Relaxed structures from a DFT study of these cases:
- the Rh-H pair (Rh on Cu's site and interstitial H) in Cu (Fm-3m); 108-site supercell
- Rh on Cu's site in Cu (Fm-3m); 108-site supercell
- interstitial H in Cu (Fm-3m); 108-site supercell

They can include metastable forms, forms that only their symmetry keeps from distorting, and reference structures, such as a clean host or a free molecule. Many lattices were held, and may come from another functional. Learned potentials proposed many of the starting structures, and made any amorphous part.

A supercell with Rh in place of Cu and interstitial H (107 Cu, 1 H and 1 Rh atoms), relaxed in r2SCAN:
109
Lattice="0 0 10.7158 10.7158 0 0 0 10.7158 0" pbc="T T T"
Cu 1.786 5.358 0
H 7.144 0 1.696
Cu 1.786 0 1.787
Cu 5.283 0 1.812
Cu 9.005 0 1.812
Cu 0.014 1.799 1.792
Cu 3.558 1.799 1.792
Cu 7.144 1.861 1.812
Cu 1.786 3.578 1.79
Cu 5.345 3.585 1.792
Cu 8.942 3.585 1.792
Cu 0.006 5.358 1.79
Cu 3.566 5.358 1.79
Cu 7.144 5.358 1.787
Cu 1.786 7.138 1.79
Cu 5.345 7.13 1.792
Cu 8.942 7.13 1.792
Cu 0.014 8.917 1.792
Cu 3.558 8.917 1.792
Cu 7.144 8.855 1.812
Cu 0.01 0 3.585
Cu 3.561 0 3.585
Cu 7.144 0 3.612
Cu 1.786 1.792 3.578
Cu 5.345 1.799 3.591
Cu 8.943 1.799 3.591
Cu 0.006 3.578 3.577
Cu 3.566 3.578 3.577
Cu 7.144 3.582 3.585
Cu 1.786 5.358 3.575
Cu 5.352 5.358 3.578
Cu 8.936 5.358 3.578
Cu 0.006 7.138 3.577
Cu 3.566 7.138 3.577
Cu 7.144 7.133 3.585
Cu 1.786 8.924 3.578
Cu 5.345 8.916 3.591
Cu 8.943 8.916 3.591
Cu 1.786 0 5.357
Cu 5.351 0 5.363
Cu 8.937 0 5.363
Cu 0.008 1.793 5.361
Cu 3.564 1.793 5.361
Cu 7.144 1.793 5.363
Cu 1.786 3.577 5.358
Cu 5.351 3.58 5.361
Cu 8.937 3.58 5.361
Cu 0.005 5.358 5.358
Cu 3.567 5.358 5.358
Cu 7.144 5.358 5.357
Cu 1.786 7.139 5.358
Cu 5.351 7.136 5.361
Cu 8.937 7.136 5.361
Cu 0.008 8.923 5.361
Cu 3.564 8.923 5.361
Cu 7.144 8.923 5.363
Cu 0.012 0 7.134
Cu 3.56 0 7.134
Cu 7.144 0 7.147
Cu 1.786 1.793 7.14
Cu 5.349 1.795 7.134
Cu 8.939 1.795 7.134
Cu 0.006 3.578 7.14
Cu 3.566 3.578 7.14
Cu 7.144 3.584 7.134
Cu 1.786 5.358 7.141
Cu 5.351 5.358 7.14
Cu 8.936 5.358 7.14
Cu 0.006 7.138 7.14
Cu 3.566 7.138 7.14
Cu 7.144 7.132 7.134
Cu 1.786 8.923 7.14
Cu 5.349 8.92 7.134
Cu 8.939 8.92 7.134
Cu 1.786 0 8.924
Cu 5.326 0 8.897
Cu 8.962 0 8.897
Cu 0.012 1.794 8.92
Cu 3.56 1.794 8.92
Cu 7.144 1.818 8.897
Cu 1.786 3.578 8.925
Cu 5.35 3.584 8.92
Cu 8.938 3.584 8.92
Cu 0.006 5.358 8.925
Cu 3.566 5.358 8.925
Cu 7.144 5.358 8.924
Cu 1.786 7.138 8.925
Cu 5.35 7.132 8.92
Cu 8.938 7.132 8.92
Cu 0.012 8.922 8.92
Cu 3.56 8.922 8.92
Cu 7.144 8.898 8.897
Cu 0.006 0 10.707
Cu 3.566 0 10.707
Rh 7.144 0 10.684
Cu 1.786 1.79 10.714
Cu 5.324 1.82 10.706
Cu 8.964 1.82 10.706
Cu 0.01 3.582 10.714
Cu 3.562 3.582 10.714
Cu 7.144 3.578 10.707
Cu 5.354 5.358 10.714
Cu 8.934 5.358 10.714
Cu 0.01 7.134 10.714
Cu 3.562 7.134 10.714
Cu 7.144 7.138 10.707
Cu 1.786 8.926 10.714
Cu 5.324 8.896 10.706
Cu 8.964 8.896 10.706

A supercell with Rh in place of Cu and interstitial H (107 Cu, 1 H and 1 Rh atoms), relaxed in r2SCAN:
109
Lattice="0 0 10.7158 10.7158 0 0 0 10.7158 0" pbc="T T T"
Cu 0.01 3.578 -0.001
Cu 3.563 3.581 0
Cu 3.566 7.134 -0.001
Cu 1.79 0.005 1.788
Cu 5.332 0.005 1.811
Cu 8.951 0.04 1.807
Cu 0.014 1.794 1.791
Cu 3.565 1.793 1.794
Cu 7.139 1.812 1.811
Cu 1.788 3.577 1.791
Cu 5.351 3.579 1.794
Cu 8.935 3.579 1.791
Cu 0.008 5.356 1.789
Cu 3.567 5.356 1.791
Cu 7.139 5.353 1.788
Cu 1.788 7.136 1.789
Cu 5.35 7.13 1.791
Cu 8.933 7.098 1.789
Cu 0.046 8.927 1.789
Cu 3.565 8.924 1.791
Cu 7.104 8.909 1.807
H 8.962 8.898 1.818
Cu 0.015 0.012 3.587
Cu 3.566 0.001 3.582
Cu 7.133 0.011 3.586
Cu 1.789 1.793 3.578
Cu 5.349 1.795 3.587
Cu 8.935 1.794 3.586
Cu 0.004 3.575 3.576
Cu 3.568 3.575 3.577
Cu 7.143 3.578 3.582
Cu 1.789 5.355 3.576
Cu 5.351 5.354 3.578
Cu 8.933 5.356 3.58
Cu 0.013 7.131 3.585
Cu 3.569 7.14 3.576
Cu 7.132 7.129 3.587
Cu 1.788 8.926 3.58
Cu 5.35 8.925 3.586
Cu 8.933 8.927 3.618
Cu 1.788 0.001 5.36
Cu 5.352 0.002 5.365
Cu 8.932 0.005 5.362
Cu 0.006 1.793 5.361
Cu 3.567 1.791 5.359
Cu 7.142 1.792 5.365
Cu 1.786 3.576 5.358
Cu 5.352 3.577 5.359
Cu 8.935 3.577 5.36
Cu 0.004 5.355 5.361
Cu 3.568 5.358 5.358
Cu 7.142 5.355 5.36
Cu 1.789 7.14 5.361
Cu 5.351 7.137 5.361
Cu 8.933 7.136 5.36
Cu 0.008 8.926 5.36
Cu 3.567 8.924 5.36
Cu 7.139 8.928 5.362
Cu 0.01 0.001 7.138
Cu 3.563 0 7.135
Cu 7.142 0.002 7.146
Cu 1.787 1.791 7.139
Cu 5.349 1.795 7.135
Cu 8.938 1.793 7.137
Cu 0.005 3.575 7.14
Cu 3.567 3.577 7.139
Cu 7.144 3.581 7.135
Cu 1.786 5.358 7.14
Cu 5.352 5.356 7.139
Cu 8.935 5.356 7.139
Cu 0.004 7.14 7.141
Cu 3.568 7.139 7.14
Cu 7.143 7.134 7.138
Cu 1.788 8.924 7.139
Cu 5.351 8.922 7.137
Cu 8.935 8.924 7.137
Cu 1.793 0.002 8.924
Cu 5.325 0.002 8.897
Cu 8.955 0.005 8.904
Cu 0.015 1.795 8.921
Cu 3.563 1.795 8.921
Cu 7.142 1.818 8.897
Cu 1.787 3.577 8.924
Cu 5.349 3.581 8.921
Cu 8.938 3.579 8.923
Cu 0.006 5.354 8.923
Cu 3.567 5.356 8.924
Cu 7.142 5.351 8.924
Cu 1.789 7.137 8.923
Cu 5.349 7.129 8.921
Cu 8.935 7.13 8.922
Cu 0.014 8.925 8.922
Cu 3.565 8.922 8.923
Cu 7.139 8.904 8.904
Cu 0.014 0.011 10.705
Cu 3.574 0.002 10.714
Rh 7.123 0.021 10.695
Cu 1.793 1.792 10.714
Cu 5.325 1.818 10.713
Cu 8.955 1.812 10.71
Cu 7.142 3.57 10.714
Cu 1.788 5.355 10.714
Cu 5.352 5.351 10.714
Cu 8.932 5.353 10.711
Cu 0.015 7.129 10.704
Cu 7.133 7.13 10.705
Cu 1.79 8.928 10.711
Cu 5.332 8.904 10.71
Cu 8.951 8.909 10.676

A supercell with Rh in place of Cu and interstitial H (107 Cu, 1 H and 1 Rh atoms), relaxed in r2SCAN:
109
Lattice="0 0 10.7158 10.7158 0 0 0 10.7158 0" pbc="T T T"
Cu 3.572 0 0.039
Rh 7.152 0 0.009
Cu 10.712 0 0.006
Cu 1.774 1.798 0.011
Cu 5.345 1.819 0.011
Cu 8.956 1.814 0.003
Cu 0.004 3.584 0.002
Cu 3.565 3.58 0.005
Cu 7.147 3.579 0.002
Cu 1.785 5.358 0.002
Cu 5.355 5.358 0.002
Cu 8.933 5.358 0.001
Cu 0.004 7.132 0.002
Cu 3.565 7.135 0.005
Cu 7.147 7.137 0.002
Cu 1.774 8.918 0.011
Cu 5.345 8.897 0.011
Cu 8.956 8.902 0.003
Cu 1.779 0 1.79
Cu 5.34 0 1.813
Cu 8.957 0 1.815
Cu 0.005 1.796 1.796
Cu 3.563 1.797 1.794
Cu 7.148 1.814 1.813
Cu 1.783 3.58 1.794
Cu 5.354 3.584 1.795
Cu 8.936 3.583 1.793
Cu 0.004 5.358 1.792
Cu 3.567 5.358 1.792
Cu 7.145 5.358 1.79
Cu 1.783 7.136 1.794
Cu 5.354 7.132 1.795
Cu 8.936 7.133 1.793
Cu 0.005 8.92 1.796
Cu 3.563 8.919 1.794
Cu 7.148 8.902 1.813
Cu 0.007 0 3.581
Cu 3.564 0 3.58
Cu 7.147 0 3.573
Cu 1.785 1.791 3.577
Cu 5.353 1.793 3.579
Cu 8.936 1.794 3.579
Cu 0.003 3.578 3.576
Cu 3.568 3.576 3.576
Cu 7.145 3.581 3.578
Cu 1.786 5.358 3.576
Cu 5.352 5.358 3.575
Cu 8.935 5.358 3.576
Cu 0.003 7.138 3.576
Cu 3.568 7.139 3.576
Cu 7.145 7.134 3.578
Cu 1.785 8.925 3.577
Cu 5.353 8.923 3.579
Cu 8.936 8.922 3.579
Cu 1.781 0 5.358
Cu 5.363 0 5.354
Cu 8.933 0 5.354
Cu -0.001 1.794 5.354
Cu 3.568 1.796 5.356
Cu 7.148 1.792 5.352
Cu 1.784 3.578 5.356
Cu 5.356 3.58 5.353
Cu 8.934 3.579 5.356
Cu 0.003 5.358 5.358
Cu 3.568 5.358 5.358
Cu 7.144 5.358 5.356
Cu 1.784 7.137 5.356
Cu 5.356 7.136 5.353
Cu 8.934 7.137 5.356
Cu -0.001 8.922 5.354
Cu 3.568 8.92 5.356
Cu 7.148 8.924 5.352
Cu 0.003 0 7.131
Cu 3.568 0 7.099
Cu 7.149 0 7.133
Cu 1.774 1.799 7.13
Cu 5.365 1.803 7.123
Cu 8.935 1.794 7.133
Cu -0.001 3.579 7.138
Cu 3.569 3.577 7.136
Cu 7.147 3.583 7.134
Cu 1.785 5.358 7.14
Cu 5.355 5.358 7.139
Cu 8.933 5.358 7.139
Cu -0.001 7.137 7.138
Cu 3.569 7.139 7.136
Cu 7.147 7.133 7.134
Cu 1.774 8.916 7.13
Cu 5.365 8.913 7.123
Cu 8.935 8.922 7.133
Cu 1.742 0 8.93
H 3.573 0 8.931
Cu 5.379 0 8.901
Cu 8.953 0 8.905
Cu 0.003 1.797 8.924
Cu 3.564 1.831 8.924
Cu 7.148 1.814 8.906
Cu 1.78 3.578 8.926
Cu 5.358 3.582 8.925
Cu 8.935 3.582 8.924
Cu 0.003 5.358 8.925
Cu 3.567 5.358 8.926
Cu 7.145 5.358 8.927
Cu 1.78 7.138 8.926
Cu 5.358 7.134 8.925
Cu 8.935 7.133 8.924
Cu 0.003 8.918 8.924
Cu 3.564 8.885 8.924
Cu 7.148 8.901 8.906

A supercell with Rh in place of Cu and interstitial H (107 Cu, 1 H and 1 Rh atoms), relaxed in r2SCAN:
109
Lattice="0 0 10.7158 10.7158 0 0 0 10.7158 0" pbc="T T T"
Cu 1.785 1.789 0.001
Cu 8.964 1.815 0.006
Cu 0.01 3.582 0.002
Cu 3.551 3.593 0.002
Cu 7.149 3.588 0.005
Cu 1.785 5.359 0.001
Cu 5.355 5.359 0.001
Cu 8.937 5.362 0.004
Cu 0.014 7.13 0.002
Cu 3.562 7.133 0.002
Cu 7.147 7.142 0.003
Cu 1.782 8.922 0.004
Cu 5.329 8.895 0.006
Cu 8.972 8.888 0.008
Cu 0.002 10.713 0.003
Cu 3.556 10.711 0.005
Rh 7.179 10.681 0.035
Cu 5.278 1.866 0.068
Cu 0.011 1.791 1.795
Cu 3.545 1.794 1.809
Cu 7.15 1.815 1.82
Cu 1.781 3.58 1.794
Cu 5.349 3.599 1.809
Cu 8.938 3.581 1.795
Cu 0.006 5.358 1.794
Cu 3.564 5.363 1.794
Cu 7.147 5.362 1.793
Cu 1.786 7.138 1.794
Cu 5.353 7.133 1.795
Cu 8.942 7.13 1.798
Cu 0.014 8.918 1.798
Cu 3.562 8.921 1.795
Cu 7.152 8.888 1.828
Cu 1.782 10.712 1.793
Cu 5.329 10.71 1.82
Cu 8.972 10.708 1.828
Cu 1.782 1.791 3.579
Cu 5.351 1.793 3.578
Cu 8.939 1.791 3.583
Cu 0.004 3.576 3.576
Cu 3.564 3.579 3.579
Cu 7.146 3.582 3.582
Cu 1.786 5.358 3.577
Cu 5.353 5.362 3.579
Cu 8.938 5.358 3.578
Cu 0.007 7.137 3.579
Cu 3.567 7.139 3.576
Cu 7.146 7.13 3.586
Cu 1.786 8.922 3.578
Cu 5.353 8.92 3.583
Cu 8.942 8.918 3.586
Cu 0.014 10.714 3.586
Cu 3.562 10.714 3.582
Cu 7.147 10.713 3.574
Cu 0.007 1.791 5.354
Cu 3.564 1.793 5.353
Cu 7.145 1.789 5.357
Cu 1.785 3.577 5.357
Cu 5.351 3.58 5.353
Cu 8.938 3.58 5.353
Cu 0.005 5.358 5.358
Cu 3.567 5.358 5.357
Cu 7.145 5.359 5.357
Cu 1.786 7.139 5.358
Cu 5.353 7.137 5.354
Cu 8.938 7.138 5.358
Cu 0.006 8.922 5.358
Cu 3.564 8.922 5.353
Cu 7.147 8.922 5.354
Cu 1.785 10.715 5.357
Cu 5.355 10.714 5.357
Cu 8.937 10.712 5.354
Cu 1.781 1.793 7.136
Cu 5.347 1.797 7.123
Cu 8.953 1.794 7.117
Cu 0.007 3.579 7.136
Cu 3.567 3.577 7.139
Cu 7.146 3.593 7.123
Cu 1.785 5.358 7.139
Cu 5.351 5.363 7.136
Cu 8.938 5.363 7.136
Cu 0.004 7.139 7.139
Cu 3.564 7.137 7.136
Cu 7.146 7.133 7.134
Cu 1.781 8.922 7.136
Cu 5.349 8.907 7.117
Cu 8.938 8.921 7.134
Cu 0.01 10.714 7.134
Cu 3.551 10.714 7.123
Cu 7.149 10.711 7.128
Cu 7.212 1.866 8.85
Cu 5.278 10.647 8.85
Cu 0.006 1.793 8.923
Cu 3.551 1.797 8.919
Cu 1.781 3.58 8.923
Cu 5.347 3.592 8.919
Cu 8.953 3.599 8.921
Cu 0.007 5.362 8.925
Cu 3.564 5.363 8.923
Cu 7.145 5.359 8.926
Cu 1.782 7.137 8.925
Cu 5.351 7.138 8.923
Cu 8.939 7.133 8.925
Cu 0.011 8.92 8.925
Cu 3.545 8.907 8.921
Cu 7.15 8.895 8.901
Cu 1.785 10.714 8.926
Cu 8.964 10.71 8.901
H 6.216 0.928 9.787
